Relaxed structures from a DFT study of an adatom of Al on free-standing monolayer antimonene (buckled honeycomb)

They can include metastable forms and reference structures, such as a clean host or a free molecule. Learned potentials proposed many of the starting structures, and made any amorphous part.

A slab (AlSb72, charge -1), relaxed in r2SCAN+rVV10:
73
Lattice="24.4254 0 0 -12.2127 21.153 0 0 0 18" pbc="T T F"
Sb -11.464 20.967 7.168
Sb 2.054 3.66 8.069
Sb -7.997 21.131 8.149
Sb 6.159 3.542 8.23
Sb -0.039 7.031 8.237
Sb -2.053 10.58 8.247
Sb 8.2 0.024 8.279
Sb 20.34 6.996 8.317
Sb 4.113 7.084 8.253
Sb 2.05 10.597 8.292
Sb 18.288 10.561 8.304
Sb -4.108 14.129 8.275
Sb 0.016 14.124 8.331
Sb -6.195 17.635 8.299
Sb -2.038 17.642 8.314
Sb 12.273 0.018 8.429
Sb 10.217 3.539 8.386
Sb 16.268 7.028 8.423
Sb 8.18 7.098 8.381
Sb 6.143 10.613 8.441
Sb 16.195 14.148 8.393
Sb 22.394 3.299 8.525
Sb 14.278 3.511 8.518
Sb 12.217 7.065 8.46
Sb 14.205 10.611 8.464
Sb 4.105 14.139 8.53
Sb 2.068 17.639 8.519
Sb 18.339 3.453 8.601
Sb 10.185 10.618 8.555
Sb 8.147 14.123 8.718
Sb 12.176 14.191 8.724
Sb 13.963 17.836 8.65
Sb 4.094 21.139 8.667
Sb 6.153 17.649 8.837
Sb 8.16 21.1 8.961
Sb 10.171 17.654 9.102
Sb 1.997 1.157 9.386
Al 11.787 20.772 9.439
Sb 4.081 4.701 9.803
Sb 2.019 8.199 9.843
Sb 6.18 1.217 9.873
Sb 0.082 4.683 9.857
Sb 8.119 4.702 9.934
Sb -2.042 8.234 9.874
Sb -0.023 11.734 9.89
Sb -4.079 11.763 9.871
Sb -6.123 15.297 9.929
Sb -2.067 15.276 9.907
Sb -4.119 18.816 9.878
Sb -8.155 18.918 9.939
Sb 10.172 1.168 9.976
Sb 6.086 8.21 9.971
Sb 18.353 8.23 9.951
Sb 4.031 11.707 10.021
Sb 16.314 11.783 9.981
Sb -0.062 18.804 10.019
Sb 12.202 4.708 10.067
Sb 16.294 4.737 10.125
Sb 20.435 4.727 10.062
Sb 10.172 8.214 10.084
Sb 14.266 8.242 10.056
Sb 1.975 15.248 10.072
Sb 14.206 1.181 10.163
Sb 8.109 11.692 10.192
Sb 12.239 11.749 10.194
Sb 14.33 15.302 10.215
Sb 6.05 15.213 10.319
Sb 3.982 18.795 10.292
Sb 18.246 1.208 10.367
Sb 10.138 15.167 10.475
Sb 22.273 1.32 10.582
Sb 8.05 18.791 10.64
Sb 12.261 18.543 10.832

A slab (AlSb72, charge -1), relaxed in HSE06:
73
Lattice="24.4802 0 0 -12.2401 21.2005 0 0 0 18" pbc="T T F"
Sb -11.4 20.976 7.181
Sb 2.058 3.671 8.109
Sb -8.011 21.178 8.189
Sb 8.229 0.019 8.315
Sb 6.179 3.545 8.273
Sb -0.04 7.046 8.283
Sb 4.125 7.093 8.287
Sb -2.06 10.598 8.298
Sb 2.05 10.609 8.321
Sb -4.115 14.151 8.316
Sb -6.205 17.672 8.328
Sb -2.044 17.673 8.35
Sb 10.244 3.544 8.446
Sb 20.384 7.012 8.383
Sb 8.204 7.106 8.426
Sb 18.332 10.575 8.366
Sb 0.01 14.145 8.362
Sb 16.24 14.169 8.416
Sb 12.302 0.015 8.472
Sb 22.442 3.324 8.549
Sb 16.308 7.042 8.496
Sb 12.251 7.074 8.524
Sb 6.153 10.626 8.456
Sb 14.245 10.624 8.508
Sb 4.106 14.162 8.531
Sb 2.066 17.674 8.534
Sb 14.311 3.519 8.581
Sb 18.376 3.465 8.648
Sb 10.212 10.628 8.577
Sb 8.164 14.146 8.7
Sb 12.209 14.214 8.711
Sb 14.001 17.886 8.655
Sb 4.101 21.189 8.69
Sb 6.163 17.683 8.819
Sb 8.167 21.148 8.944
Sb 10.2 17.691 9.073
Sb 2.009 1.161 9.411
Al 11.82 20.793 9.407
Sb 4.091 4.708 9.828
Sb 6.206 1.211 9.9
Sb 0.08 4.692 9.887
Sb 2.03 8.213 9.867
Sb -2.041 8.251 9.917
Sb -4.085 11.788 9.911
Sb -0.018 11.755 9.914
Sb -6.139 15.328 9.945
Sb -2.069 15.303 9.931
Sb -4.128 18.853 9.899
Sb 10.199 1.16 10.011
Sb 8.136 4.71 9.972
Sb 6.101 8.23 9.989
Sb 18.396 8.247 10.01
Sb 4.043 11.734 10.022
Sb 16.35 11.813 10.013
Sb -0.058 18.836 10.037
Sb -8.174 18.954 9.956
Sb 12.23 4.713 10.121
Sb 20.485 4.726 10.097
Sb 10.194 8.235 10.119
Sb 14.298 8.264 10.108
Sb 1.985 15.277 10.074
Sb 14.243 1.171 10.196
Sb 16.333 4.739 10.177
Sb 8.127 11.723 10.183
Sb 12.261 11.784 10.197
Sb 14.353 15.336 10.202
Sb 6.068 15.244 10.291
Sb 4.001 18.826 10.283
Sb 18.295 1.195 10.376
Sb 10.16 15.203 10.435
Sb 22.329 1.297 10.552
Sb 8.075 18.826 10.599
Sb 12.276 18.569 10.819

A slab (AlSb72, charge -2, net moment 1 μB), relaxed in r2SCAN+rVV10:
73
Lattice="24.4254 0 0 -12.2127 21.153 0 0 0 18" pbc="T T F"
Sb -10.054 17.508 7.117
Sb -5.893 17.501 7.05
Sb -7.989 21.102 7.118
Sb -4.045 13.979 7.393
Sb -1.915 17.66 7.403
Sb 8.026 0.116 7.512
Sb 16.117 14.141 7.514
Sb 12.224 0.036 7.734
Sb 18.286 10.542 7.713
Sb 0.077 14.055 7.708
Sb 10.134 3.55 7.862
Sb -1.972 10.436 7.859
Sb 14.197 10.597 7.862
Sb 2.184 17.638 7.887
Sb 14.255 3.549 8.011
Sb 5.936 3.593 8.039
Sb 16.257 7.025 8
Sb 12.154 7.079 7.995
Sb 8.079 7.049 8.134
Sb 20.35 6.991 8.147
Sb 2.069 10.499 8.124
Sb 10.145 10.629 8.142
Sb 4.15 14.112 8.139
Sb 12.065 14.213 8.052
Sb 16.327 0.024 8.175
Sb 6.12 10.57 8.23
Sb 3.974 6.976 8.344
Sb 18.371 3.49 8.412
Sb -0.001 6.864 8.448
Sb 8.154 14.221 8.363
Sb 6.258 17.718 8.475
Sb -7.968 18.7 8.585
Sb -10.871 20.373 8.667
Sb 20.433 0.033 8.949
Sb 1.899 3.217 8.908
Sb 22.397 3.429 8.938
Sb -6.081 15.313 8.867
Sb 10.367 17.892 8.919
Sb -4.094 18.756 8.869
Sb -2.118 15.316 9.03
Sb 5.86 0.972 9.181
Sb -4.073 11.795 9.226
Sb 14.3 15.589 9.19
Sb -0.048 18.774 9.249
Sb 10.089 1.087 9.295
Sb 16.316 11.86 9.289
Sb 14.22 8.294 9.547
Sb 18.264 8.351 9.534
Sb -0.068 11.816 9.475
Sb 1.935 15.291 9.491
Sb 14.106 1.156 9.557
Sb 8.121 4.591 9.596
Sb 12.136 4.684 9.551
Sb 12.296 11.819 9.606
Sb 16.182 4.758 9.735
Sb 10.17 8.225 9.693
Sb -2.1 8.295 9.74
Sb 6.096 8.199 9.832
Sb 4.036 11.765 9.765
Sb 8.158 11.767 9.842
Sb 3.972 18.817 9.772
Sb 1.991 8.279 9.922
Sb 6.033 15.281 9.945
Sb 4.138 4.642 9.995
Sb 10.26 15.243 10.011
Sb 18.09 1.187 10.087
Sb 20.231 4.893 10.071
Sb 0.016 4.77 10.409
Sb 8.088 18.75 10.428
Al 24.08 0.196 10.614
Sb 2.136 1.111 10.821
Sb 12.315 18.743 10.825
Sb 21.822 1.502 10.95

A slab (AlSb72, charge -2, net moment 1 μB), relaxed in r2SCAN+rVV10:
73
Lattice="24.4254 0 0 -12.2127 21.153 0 0 0 18" pbc="T T F"
Sb 12.219 0.019 7.212
Sb -1.998 10.518 7.214
Sb 18.309 10.576 7.208
Sb -4.104 14.125 7.156
Sb 0.036 14.091 7.169
Sb 2.111 17.639 7.23
Sb -2.066 17.66 7.166
Sb 14.257 3.529 7.302
Sb 16.288 7.053 7.299
Sb 2.068 10.52 7.329
Sb 4.146 14.115 7.338
Sb 8.065 0.026 7.419
Sb 16.369 -0.001 7.38
Sb 10.154 3.533 7.377
Sb 18.369 3.495 7.42
Sb -4.025 6.996 7.352
Sb 12.198 7.073 7.366
Sb 6.139 10.567 7.44
Sb 14.232 10.606 7.383
Sb 16.233 14.164 7.41
Sb -6.181 17.684 7.421
Sb -1.981 3.651 7.473
Sb 0.024 6.991 7.48
Sb 4.064 7 7.538
Sb 8.138 7.045 7.483
Sb 10.188 10.6 7.49
Sb 6.182 17.658 7.514
Sb 8.05 21.049 7.508
Sb 6.071 3.5 7.593
Sb 2.017 3.575 7.64
Sb 8.189 14.148 7.558
Sb 12.218 14.161 7.607
Sb -10.052 17.589 7.601
Sb -7.992 21.061 7.567
Sb 10.121 17.629 7.679
Sb -12.164 21.122 7.697
Sb -2.032 15.281 8.736
Sb -4.054 11.773 8.764
Sb -0.009 11.768 8.826
Sb 2.023 15.286 8.834
Sb -0.003 18.792 8.774
Sb 10.261 1.136 8.934
Sb 14.203 1.157 8.891
Sb 12.236 4.683 8.945
Sb 16.278 4.712 8.93
Sb 14.282 8.227 8.948
Sb 18.325 8.279 8.878
Sb 16.367 11.724 8.931
Sb -6.032 15.228 8.928
Sb -3.993 18.773 8.934
Sb -2.052 8.276 8.96
Sb 4.058 11.767 8.966
Sb 4.019 18.804 8.986
Sb 18.299 1.184 9.088
Sb 8.187 4.69 9.089
Sb 20.355 4.726 9.055
Sb 10.204 8.219 9.056
Sb 2.035 8.276 9.076
Sb 6.113 8.257 9.1
Sb 8.12 11.739 9.111
Sb 12.252 11.731 9.1
Sb 6.066 15.257 9.097
Sb 6.166 1.145 9.2
Sb 22.358 1.216 9.156
Sb -0.029 4.711 9.23
Sb 4.075 4.715 9.232
Sb 14.318 15.255 9.198
Sb -8.073 18.779 9.232
Sb 2.067 1.176 9.297
Sb 10.172 15.271 9.26
Sb 8.116 18.834 9.271
Sb 12.236 18.793 9.333
Al 24.303 0.124 10.844

A slab (AlSb72, charge -2, net moment 1 μB), relaxed in r2SCAN+rVV10:
73
Lattice="24.4254 0 0 -12.2127 21.153 0 0 0 18" pbc="T T F"
Sb 12.203 0.007 7.191
Sb -4.112 14.11 7.227
Sb 0.016 14.075 7.204
Sb -2.083 17.642 7.195
Sb 2.092 17.623 7.199
Sb 14.247 3.526 7.278
Sb 16.283 7.055 7.32
Sb -2.01 10.514 7.28
Sb 18.305 10.573 7.279
Sb 4.131 14.096 7.315
Sb 4.145 21.145 7.319
Sb 8.056 0.012 7.435
Sb 10.145 3.523 7.369
Sb 18.362 3.497 7.386
Sb -1.985 3.655 7.444
Sb -4.032 7.003 7.382
Sb 12.194 7.07 7.372
Sb 2.05 10.51 7.359
Sb 6.128 10.553 7.437
Sb 14.233 10.598 7.42
Sb 6.174 17.643 7.444
Sb 8.043 21.043 7.44
Sb 0.014 6.993 7.505
Sb 8.13 7.037 7.484
Sb 10.186 10.589 7.49
Sb 8.186 14.131 7.521
Sb 16.237 14.149 7.461
Sb -6.182 17.67 7.465
Sb 6.063 3.489 7.595
Sb 2.012 3.568 7.629
Sb 4.052 6.994 7.551
Sb 12.221 14.147 7.608
Sb -10.054 17.58 7.614
Sb 10.118 17.612 7.624
Sb -7.984 21.041 7.565
Sb -12.167 21.109 7.661
Sb -4.061 11.764 8.843
Sb -2.031 15.278 8.787
Sb 2.028 15.285 8.826
Sb 0.002 18.788 8.766
Sb 10.265 1.13 8.93
Sb 14.203 1.144 8.851
Sb 12.23 4.668 8.935
Sb 16.272 4.691 8.916
Sb 18.314 8.259 8.924
Sb -0.009 11.762 8.877
Sb 4.019 18.797 8.926
Sb 18.292 1.166 9.028
Sb 20.347 4.701 9.042
Sb 14.27 8.21 8.973
Sb -2.058 8.257 9.008
Sb 16.351 11.716 8.992
Sb 4.058 11.765 8.968
Sb -6.041 15.223 8.991
Sb 6.063 15.256 9.048
Sb -3.996 18.771 8.969
Sb 22.346 1.207 9.1
Sb 8.182 4.679 9.087
Sb 6.108 8.249 9.105
Sb 10.195 8.211 9.059
Sb 2.032 8.265 9.104
Sb 8.11 11.736 9.096
Sb 12.235 11.725 9.115
Sb 6.156 1.139 9.209
Sb -0.039 4.687 9.226
Sb 4.065 4.7 9.233
Sb 10.156 15.269 9.227
Sb 14.3 15.251 9.219
Sb 8.104 18.825 9.199
Sb 2.052 1.164 9.275
Sb -8.088 18.778 9.254
Sb 12.213 18.786 9.304
Al 24.283 0.127 10.809

A slab (AlSb72, charge -2, net moment 3 μB), relaxed in r2SCAN+rVV10:
73
Lattice="24.4254 0 0 -12.2127 21.153 0 0 0 18" pbc="T T F"
Sb -2.038 10.53 6.92
Sb -4.107 14.124 6.922
Sb 0.035 14.126 6.912
Sb 2.078 10.548 6.988
Sb 18.276 10.545 7.018
Sb -2.034 17.684 7.025
Sb 0.011 6.938 7.135
Sb 4.171 14.148 7.105
Sb 16.186 14.143 7.125
Sb -6.19 17.697 7.14
Sb 2.121 17.701 7.139
Sb 8.124 0.028 7.244
Sb 20.338 6.938 7.154
Sb 4.083 7.014 7.208
Sb 16.273 7.014 7.246
Sb 6.142 10.578 7.186
Sb 14.219 10.576 7.216
Sb 12.235 0.03 7.253
Sb -2.038 3.548 7.293
Sb 6.096 3.515 7.35
Sb 10.182 3.538 7.329
Sb 8.159 7.037 7.296
Sb 12.204 7.037 7.315
Sb 10.181 10.587 7.314
Sb -10.154 17.62 7.265
Sb 6.085 17.625 7.261
Sb 14.263 3.516 7.377
Sb 8.204 14.172 7.409
Sb 12.156 14.17 7.419
Sb 3.984 0.02 7.455
Sb 16.37 0.023 7.47
Sb 2.006 3.438 7.453
Sb 18.346 3.441 7.478
Sb 10.178 17.714 7.904
Sb 8.212 21.115 7.929
Sb 12.142 21.114 7.924
Sb -4.055 11.76 8.522
Sb -0.008 11.759 8.507
Sb -2.033 15.257 8.522
Sb -2.031 8.244 8.634
Sb -6.094 15.268 8.627
Sb 2.027 15.265 8.615
Sb 2.017 8.278 8.704
Sb 18.343 8.278 8.736
Sb 4.022 11.748 8.684
Sb 16.335 11.75 8.714
Sb -4.042 18.756 8.734
Sb -0.028 18.753 8.736
Sb 6.076 8.249 8.83
Sb 10.176 1.141 8.883
Sb -0.055 4.731 8.927
Sb 4.068 4.744 8.935
Sb 8.14 4.707 8.938
Sb 20.417 4.73 8.943
Sb 10.174 8.233 8.92
Sb 14.276 8.249 8.864
Sb 8.106 11.738 8.897
Sb 12.245 11.739 8.913
Sb 6.056 15.311 8.888
Sb 14.299 15.313 8.901
Sb -8.149 18.735 8.919
Sb 4.081 18.73 8.923
Sb 14.217 1.15 8.969
Sb 6.136 1.154 8.951
Sb 12.211 4.706 8.955
Sb 16.288 4.742 8.969
Sb 2.111 1.218 9.243
Sb 10.176 15.187 9.204
Sb 18.247 1.214 9.259
Sb 22.392 1.234 9.574
Sb 8.09 18.764 9.556
Sb 12.268 18.765 9.554
Al 10.179 19.965 11.088

A slab (AlSb72, charge -2, net moment 1 μB), relaxed in r2SCAN+rVV10:
73
Lattice="24.4254 0 0 -12.2127 21.153 0 0 0 18" pbc="T T F"
Sb 0.122 0.647 7.1
Sb 2.148 3.661 8.049
Sb -8.006 21.119 7.978
Sb -0.027 6.968 8.228
Sb -2.022 10.534 8.226
Sb -4.073 14.095 8.22
Sb -6.14 17.607 8.215
Sb 8.197 0.034 8.322
Sb 6.185 3.584 8.268
Sb 4.147 7.099 8.336
Sb 18.261 10.542 8.283
Sb 16.205 14.11 8.326
Sb 20.337 6.935 8.35
Sb 2.074 10.58 8.368
Sb 0.045 14.121 8.406
Sb -1.99 17.65 8.366
Sb 10.245 3.531 8.532
Sb 16.263 7 8.524
Sb 8.178 7.089 8.547
Sb 14.208 10.543 8.514
Sb 14.011 17.753 8.549
Sb 12.243 0.005 8.59
Sb 22.432 3.12 8.595
Sb 12.226 7.046 8.62
Sb 6.148 10.61 8.586
Sb 18.388 3.411 8.739
Sb 14.289 3.493 8.669
Sb 10.174 10.611 8.669
Sb 4.108 14.133 8.698
Sb 12.133 14.163 8.685
Sb 2.097 17.64 8.712
Sb 8.142 14.14 8.829
Sb 4.1 21.13 8.854
Sb 6.18 17.669 9.08
Sb 1.915 1.111 9.23
Sb 10.124 17.746 9.158
Sb 8.225 21.058 9.246
Al 11.417 20.817 9.306
Sb 6.045 1.179 9.791
Sb 0.123 4.601 9.822
Sb -4.064 11.733 9.815
Sb -6.105 15.264 9.848
Sb -8.122 18.921 9.791
Sb 4.109 4.705 9.858
Sb -2.026 8.191 9.857
Sb 1.993 8.155 9.876
Sb -0.048 11.704 9.919
Sb -2.094 15.249 9.917
Sb -4.132 18.793 9.87
Sb 18.382 8.232 9.969
Sb 16.319 11.78 9.968
Sb 10.125 1.149 10.101
Sb 8.116 4.667 10.054
Sb 6.07 8.214 10.11
Sb 4.017 11.676 10.149
Sb 14.316 15.351 10.088
Sb 12.221 4.688 10.227
Sb 16.347 4.695 10.245
Sb 20.453 4.743 10.175
Sb 10.182 8.22 10.229
Sb 14.298 8.233 10.178
Sb 12.255 11.776 10.231
Sb 1.955 15.223 10.218
Sb -0.083 18.781 10.158
Sb 14.202 1.174 10.321
Sb 8.133 11.726 10.317
Sb 6.066 15.191 10.486
Sb 10.19 15.155 10.512
Sb 3.987 18.804 10.506
Sb 18.186 1.244 10.571
Sb 12.341 18.692 10.662
Sb 22.263 1.382 10.851
Sb 8.103 18.744 10.9

A slab (AlSb72, charge +1), relaxed in HSE06:
73
Lattice="24.4802 0 0 -12.2401 21.2005 0 0 0 18" pbc="T T F"
Sb -0.232 1.11 7.133
Sb 16.336 7.009 7.531
Sb -3.949 6.993 7.588
Sb -6.07 10.564 7.613
Sb -8.216 21.189 7.646
Sb 8.103 0.003 7.728
Sb 10.245 3.527 7.729
Sb 14.333 3.451 7.745
Sb 12.235 7.054 7.694
Sb 14.26 10.616 7.679
Sb 16.291 14.135 7.719
Sb -4.082 14.157 7.719
Sb -6.18 17.69 7.735
Sb 18.399 3.302 7.839
Sb 6.151 3.618 7.84
Sb -1.988 10.598 7.777
Sb -2.029 17.657 7.808
Sb -0.018 21.155 7.835
Sb 8.164 7.1 7.897
Sb 10.192 10.631 7.917
Sb 0.033 14.13 7.92
Sb 0.029 6.999 8.037
Sb 2.073 10.592 7.984
Sb 6.153 10.641 8.019
Sb 12.169 14.186 8.027
Sb 2.208 3.864 8.08
Sb 4.146 7.12 8.057
Sb 4.099 14.154 8.125
Sb 2.084 17.645 8.078
Sb 14.103 17.746 8.079
Sb 4.1 21.102 8.128
Sb 8.15 14.166 8.184
Sb 6.169 17.692 8.418
Sb 10.141 17.709 8.565
Sb -1.661 3.049 8.819
Sb 8.25 21.192 8.837
Sb 1.904 1.254 9.112
Sb 18.394 8.135 9.146
Sb 14.353 8.21 9.214
Sb 6.034 1.181 9.321
Sb 12.306 4.706 9.315
Sb 16.375 4.749 9.272
Sb 20.441 4.678 9.258
Sb 16.364 11.716 9.254
Sb -4.106 11.768 9.292
Sb -6.148 15.311 9.322
Sb -4.127 18.85 9.343
Sb 10.14 1.186 9.356
Sb 8.267 4.687 9.42
Sb 10.29 8.216 9.435
Sb -2.133 8.254 9.403
Sb -2.098 15.301 9.42
Sb -8.151 18.933 9.404
Al 11.64 20.979 9.413
Sb 14.193 1.197 9.49
Sb 12.321 11.723 9.468
Sb -0.039 11.759 9.509
Sb 14.359 15.271 9.498
Sb -0.074 18.849 9.514
Sb 2.051 8.26 9.63
Sb 6.213 8.288 9.619
Sb 4.339 4.801 9.695
Sb 4.085 11.744 9.653
Sb 8.208 11.732 9.656
Sb 1.976 15.279 9.667
Sb 18.155 1.277 9.852
Sb 0.275 4.852 9.909
Sb 6.095 15.23 9.86
Sb 10.212 15.178 9.868
Sb 3.979 18.833 9.852
Sb 12.342 18.548 10.19
Sb 8.08 18.728 10.272
Sb 22.139 1.201 10.867

A slab (AlSb72, net moment 1 μB), relaxed in HSE06:
73
Lattice="24.4802 0 0 -12.2401 21.2005 0 0 0 18" pbc="T T F"
Sb 0.432 0.233 7.214
Sb 2.074 3.701 8.198
Sb -7.988 21.13 8.201
Sb 6.183 3.559 8.314
Sb -0.016 7.037 8.389
Sb 20.405 7.016 8.399
Sb 4.116 7.103 8.392
Sb -2.025 10.589 8.385
Sb 18.353 10.586 8.371
Sb -4.073 14.137 8.386
Sb 16.287 14.147 8.403
Sb -6.145 17.651 8.392
Sb -4.021 21.197 8.391
Sb 10.247 3.526 8.463
Sb 16.319 7.025 8.455
Sb 8.187 7.096 8.465
Sb 12.246 7.06 8.488
Sb 2.058 10.612 8.46
Sb 14.252 10.605 8.458
Sb 0.03 14.14 8.5
Sb -2.012 17.661 8.46
Sb 14.315 3.499 8.579
Sb 6.14 10.624 8.557
Sb 10.197 10.631 8.584
Sb 0.04 21.19 8.553
Sb 22.465 3.296 8.697
Sb 18.383 3.44 8.677
Sb 4.106 14.158 8.674
Sb 12.18 14.184 8.683
Sb 2.084 17.661 8.672
Sb 14.096 17.792 8.703
Sb 8.148 14.149 8.777
Sb 4.098 21.166 8.771
Sb 6.168 17.683 8.942
Sb 10.183 17.69 9.107
Sb 8.18 21.157 9.104
Sb 2.014 1.153 9.43
Al 11.735 20.897 9.588
Sb 6.143 1.201 9.918
Sb 4.12 4.702 9.918
Sb 0.105 4.688 10.011
Sb 8.163 4.702 10.013
Sb -2.048 8.232 9.992
Sb 2.033 8.209 9.999
Sb 18.382 8.242 9.999
Sb -0.02 11.747 10.049
Sb -4.083 11.765 9.971
Sb 16.338 11.781 10.001
Sb -6.125 15.295 9.995
Sb -2.068 15.294 10.05
Sb -4.105 18.841 9.999
Sb -8.117 18.932 10.015
Sb 10.187 1.174 10.078
Sb 12.243 4.717 10.114
Sb 20.458 4.751 10.135
Sb 6.119 8.218 10.081
Sb 10.216 8.227 10.117
Sb 14.303 8.247 10.063
Sb 14.353 15.326 10.14
Sb 14.232 1.186 10.245
Sb 16.33 4.744 10.169
Sb 4.058 11.726 10.164
Sb 12.283 11.753 10.175
Sb 1.993 15.274 10.229
Sb -0.046 18.836 10.161
Sb 8.152 11.716 10.251
Sb 6.086 15.243 10.417
Sb 4.013 18.835 10.414
Sb 18.262 1.213 10.462
Sb 10.19 15.193 10.468
Sb 8.104 18.803 10.717
Sb 22.271 1.35 10.781
Sb 12.313 18.597 10.786

A slab (AlSb72, net moment 1 μB), relaxed in HSE06:
73
Lattice="24.4802 0 0 -12.2401 21.2005 0 0 0 18" pbc="T T F"
Sb 0.399 0.28 7.21
Sb 2.063 3.726 8.205
Sb -8.005 21.15 8.203
Sb 6.169 3.586 8.335
Sb 8.205 0.019 8.419
Sb 16.298 7.047 8.446
Sb 20.391 7.046 8.392
Sb -0.025 7.067 8.416
Sb 4.106 7.135 8.439
Sb -2.034 10.618 8.425
Sb 18.338 10.617 8.376
Sb -4.083 14.163 8.425
Sb 16.271 14.174 8.415
Sb -6.157 17.675 8.413
Sb 10.228 3.546 8.489
Sb 8.169 7.125 8.508
Sb 12.222 7.081 8.504
Sb 2.047 10.638 8.537
Sb 14.23 10.63 8.468
Sb -2.024 17.681 8.517
Sb 12.263 0.003 8.599
Sb 14.293 3.513 8.589
Sb 6.123 10.653 8.637
Sb 10.173 10.66 8.63
Sb 0.016 14.16 8.581
Sb 22.455 3.316 8.693
Sb 18.367 3.458 8.667
Sb 12.155 14.209 8.711
Sb 14.076 17.816 8.705
Sb 4.085 14.177 8.772
Sb 8.122 14.173 8.85
Sb 2.065 17.673 8.753
Sb 4.078 21.176 8.808
Sb 6.144 17.698 9.011
Sb 10.156 17.707 9.136
Sb 8.162 21.17 9.118
Sb 1.995 1.173 9.427
Al 11.713 20.924 9.583
Sb 6.118 1.223 9.931
Sb 4.101 4.718 9.939
Sb 0.09 4.704 10.017
Sb 8.146 4.722 10.041
Sb -2.072 8.246 10.01
Sb 18.361 8.262 9.99
Sb -4.109 11.784 9.998
Sb 16.319 11.805 10.008
Sb -6.148 15.32 10.017
Sb -4.129 18.869 10.034
Sb -8.141 18.956 10.021
Sb 10.167 1.199 10.11
Sb 12.23 4.738 10.13
Sb 20.439 4.776 10.122
Sb 2.016 8.22 10.05
Sb 6.107 8.234 10.14
Sb 14.29 8.267 10.065
Sb -0.045 11.759 10.119
Sb -2.094 15.317 10.111
Sb 16.317 4.766 10.161
Sb 10.208 8.249 10.152
Sb 12.275 11.778 10.201
Sb 14.337 15.355 10.152
Sb -0.068 18.863 10.226
Sb 14.219 1.213 10.276
Sb 4.041 11.741 10.255
Sb 8.145 11.739 10.322
Sb 1.969 15.294 10.322
Sb 18.252 1.245 10.472
Sb 10.183 15.221 10.515
Sb 6.071 15.269 10.504
Sb 3.997 18.865 10.481
Sb 22.253 1.376 10.783
Sb 12.298 18.629 10.79
Sb 8.095 18.834 10.757

A slab (AlSb72, charge -1), relaxed in HSE06:
73
Lattice="24.4802 0 0 -12.2401 21.2005 0 0 0 18" pbc="T T F"
Sb 0.227 0.838 7.174
Sb -8.019 21.145 8.104
Sb 2.105 3.673 8.194
Sb 8.222 0.025 8.321
Sb 6.175 3.579 8.307
Sb -0.027 6.989 8.341
Sb -2.032 10.557 8.33
Sb -4.08 14.112 8.308
Sb -6.144 17.637 8.284
Sb 20.393 6.973 8.433
Sb 4.145 7.117 8.356
Sb 2.057 10.592 8.393
Sb 18.328 10.579 8.384
Sb 0.029 14.133 8.403
Sb 16.269 14.135 8.391
Sb -2.012 17.669 8.359
Sb 12.288 0.012 8.528
Sb 10.266 3.549 8.499
Sb 8.2 7.096 8.519
Sb 6.174 10.641 8.546
Sb 14.252 10.59 8.545
Sb 14.106 17.763 8.545
Sb 16.322 7.015 8.559
Sb 12.254 7.065 8.604
Sb 4.108 14.148 8.605
Sb 2.086 17.671 8.6
Sb 22.494 3.179 8.66
Sb 14.312 3.523 8.655
Sb 10.205 10.625 8.657
Sb 12.19 14.169 8.686
Sb 18.412 3.459 8.754
Sb 8.163 14.147 8.759
Sb 4.093 21.191 8.77
Sb 6.156 17.688 8.881
Sb 10.158 17.688 8.97
Sb 8.18 21.182 9.102
Sb 2.016 1.152 9.4
Al 11.681 21.037 9.4
Sb 6.121 1.178 9.844
Sb 4.151 4.757 9.922
Sb 2.024 8.189 9.93
Sb -4.068 11.763 9.921
Sb -6.109 15.303 9.918
Sb -2.068 15.298 9.941
Sb -4.112 18.843 9.888
Sb -8.13 18.918 9.878
Sb 0.094 4.637 9.96
Sb 8.145 4.68 10.033
Sb -2.028 8.213 9.956
Sb 18.418 8.25 10.04
Sb -0.022 11.748 9.963
Sb 16.352 11.806 10.033
Sb 10.176 1.158 10.051
Sb 6.103 8.243 10.076
Sb 4.044 11.723 10.102
Sb 1.984 15.272 10.136
Sb 14.348 15.377 10.107
Sb -0.057 18.825 10.083
Sb 12.234 4.704 10.201
Sb 20.471 4.758 10.221
Sb 10.202 8.23 10.202
Sb 14.318 8.249 10.171
Sb 12.284 11.775 10.234
Sb 14.222 1.17 10.261
Sb 16.349 4.724 10.257
Sb 8.142 11.746 10.274
Sb 6.072 15.249 10.354
Sb 10.198 15.248 10.422
Sb 4.004 18.827 10.362
Sb 18.261 1.195 10.486
Sb 12.302 18.69 10.55
Sb 8.118 18.78 10.638
Sb 22.236 1.344 10.826
